Simulation summary

With PET-OMat-S (machine-learned potential), we obtain for HfRuCoNi (F-43m) a V/N of 14.2 Å3/atom.